Al2TeS2 (Cc)
functional: r2SCAN+D3(BJ)
effective mass of electrons: 0.43 m₀

RbY2TlSe4 (P-6m2)
functional: HSE06
effective mass of electrons: 0.68 m₀